Calculated properties

compound & case & theory & remark & principal ¹⁷⁷Hf hyperfine value (smallest in size) [MHz] & principal ¹⁷⁷Hf hyperfine value (middle in size) [MHz] & principal ¹⁷⁷Hf hyperfine value (largest in size) [MHz] \\
\hline
ferroelectric orthorhombic HfO$_{2}$ & Y replacing Hf adjacent to an interstitial H atom, charge +1, spin 1/2, about C1 symmetry, nucleus: Hf with 7 O at 2.03 to 2.31 Å, 4.53 Å from the atom with the most spin & HSE06 & the electron may be partly the host's own; the isotropic part lacks core polarization & -0.29 & -0.46 & 6.55 \\